Simulation summary

hybrid DFT (HSE06) run on Sb2OS2 (space group P-1) finished: theoretical layer band gap = 2.77 eV
r2SCAN+rVV10 run on As2O6U (space group C2/m, #12) finished: theoretical layer band gap = 2.30 eV, theoretical layer least direct gap = 2.32 eV, theoretical layer band gap with spin-orbit coupling = 2.06 eV
r2SCAN+U+rVV10 run on Ag3Cl8Ni (space group C2/m, #12) finished: theoretical layer band gap = 0.00 eV
r2SCAN+rVV10 run on RbB5O6(OH)4·2H2O (space group Aea2) finished: theoretical layer band gap = 5.96 eV
r2SCAN+rVV10 run on ordered CaI0.5Cl1.5 (space group C2/m, #12) finished: theoretical layer band gap = 4.69 eV, theoretical layer band gap with spin-orbit coupling = 4.57 eV
hybrid DFT (HSE06) run on Ca3GeBr8 (space group R-3m) finished: theoretical layer band gap = 4.25 eV
r2SCAN+rVV10 run on CoRuSi2Sr2 (space group P-4m2, #115) finished: theoretical layer band gap = 0.00 eV
r2SCAN+rVV10 run on TiTaS4 (space group C2/m) finished: theoretical layer band gap = 0.00 eV